Simulation summary

* an O vacancy near the interface of SiO2 on 4H-SiC(11-20), 3.9 Å into the amorphous SiO2 from interface 1, at a site bonded to 2 Si: TASK (remark: one site in one model; one charge is only metastable; the same calculation in HSE06 missed its lab check) transition level above valence band of 4H-SiC (+1/0) -1.77 eV